{"formula": "tetragonal calcium manganese germanide (Ca2MnGe2)", "sg": "#127", "xc": "DFT (PBE)", "largest local moment [μ_B]": 3.52, "saturation magnetic polarisation Js [T]": 0.00, "abs(P(EF)) [%]": 0.0, "ferromagnetic stabilization energy relative to the lowest competing magnetic order [meV per magnetic atom]": -57}